Calculated properties

With RPBE + dilute-defect thermodynamics, we obtain for LaSi2 in I41/amd, no. 141 (off-stoichiometric, +0.2 at.% Si) (remark: the same calculation in r2SCAN missed its lab check on diffusion in compounds; a lower path may exist) a Q_eff for basal-plane diffusion via La vacancies at 300 °C, E_f + Em of 3.02 eV, an effective Ea of diffusion by the divacancy mechanism at 300 °C, basal plane, sum of formation and migration energies of 2.78 eV, an in-plane (basal) effective diffusion activation energy for interstitial La at 300 °C, sum of formation and migration energies of 8.34 eV and an in-plane (basal) effective diffusion activation energy for interstitial Si at 300 °C, sum of formation and migration energies of 2.55 eV.